First-principles data

r2SCAN+D3(BJ) run on GeLi2O3 (Cmc21, orthorhombic), O-site N (NO) (4-fold site), 1 out of 18 finished: net magnetic moment of the simulation cell (spin only) = 1 μ_B, largest on-site spin moment = 0.578 μ_B
PBEsol run on Zn3S2Se (P3m1), neutral Zn vacancy (site 2 of 6), 36-atom cell (remark: doubtful) finished: net magnetic moment of the simulation cell (spin only) = 0.170 μ_B, largest on-site spin moment = 0.023 μ_B
r2SCAN run on α-AlNaO2 (R-3m, rhombohedral), neutral H at an interstitial site (H_{i}), supercell size: 52 atoms finished: net magnetic moment of the simulation cell (spin only) = 1 μ_B, largest on-site spin moment = 0.545 μ_B
PBE run on Li2NbO6Ta (R3, rhombohedral), neutral Nb vacancy defect (VNb), supercell size: 40 atoms finished: net magnetic moment of the simulation cell (spin only) = 5 μ_B, largest on-site spin moment = 0.780 μ_B
PBEsol run on AlGaO6Sc2 (R3, rhombohedral), neutral Li at an interstitial site (Li_{i}), supercell size: 40 atoms (remark: doubtful) finished: net magnetic moment of the simulation cell (spin only) = 0.001 μ_B, largest on-site spin moment = 0.000 μ_B
PBE run on Ge3Si3N8 (C2), neutral N vacancy (site 4 of 4), 28-atom cell finished: net magnetic moment of the simulation cell (spin only) = 1 μ_B, largest on-site spin moment = 0.218 μ_B
PBEsol run on Al3As2Sb (Imm2, orthorhombic), neutral Sb vacancy defect (VSb), supercell size: 30 atoms (remark: doubtful: the moment doesn't fit the electron count, so bands are partly filled on this k-mesh) finished: net magnetic moment of the simulation cell (spin only) = 0.556 μ_B, largest on-site spin moment = 0.030 μ_B
BLYP run on alpha-PbO2-type O2Sn, Sn-site Ga (GaSn), 1 out of 8 finished: net magnetic moment of the simulation cell (spin only) = 1 μ_B, largest on-site spin moment = 0.259 μ_B
HSEsol run on HfS2Se2Zr (P-3m1, trigonal), S-site Cl (ClS), 1 out of 8 (remark: doubtful) finished: net magnetic moment of the simulation cell (spin only) = 0.499 μ_B, largest on-site spin moment = 0.076 μ_B
WC run on rock-salt BaO (Fm-3m, cubic), Ba-site La (LaBa), 1 out of 16 (remark: doubtful) finished: net magnetic moment of the simulation cell (spin only) = 0.148 μ_B, largest on-site spin moment = 0.003 μ_B
B3LYP run on GeSi11 (P3m1, trigonal), Ge-site In (InGe), 1 out of 4 (remark: doubtful) finished: net magnetic moment of the simulation cell (spin only) = 0.000 μ_B, largest on-site spin moment = 0.000 μ_B
PBE+D2 run on high-temperature clinoenstatite (MgO3Si), O-site N (NO) (3-fold site), doped with 8.33% nitrogen finished: net magnetic moment of the simulation cell (spin only) = 1 μ_B, largest on-site spin moment = 0.711 μ_B
r2SCAN run on Al2SeTe (P63mc, hexagonal), Se-site P (PSe), 1 out of 8 (remark: doubtful: the moment doesn't fit the electron count, so bands are partly filled on this k-mesh) finished: net magnetic moment of the simulation cell (spin only) = 0.556 μ_B, largest on-site spin moment = 0.078 μ_B
PBE run on LiNiO4V (Cmcm, orthorhombic), Li-site Pb (Pb_{Li}), 1 out of 4 finished: net magnetic moment of the simulation cell (spin only) = 6.999 μ_B, largest on-site spin moment = 1.447 μ_B
PBEsol run on B2MgO6Ti (R-3, rhombohedral), Mg-site Cu (CuMg), doped with 25% copper finished: net magnetic moment of the simulation cell (spin only) = 0.998 μ_B, largest on-site spin moment = 0.639 μ_B
r2SCAN+rVV10 run on F2Pb (R-3m, rhombohedral), F-site Se (SeF), 1-in-16 doping, with -3% equibiaxial strain parallel to (111) finished: net magnetic moment of the simulation cell (spin only) = 1 μ_B, largest on-site spin moment = 0.366 μ_B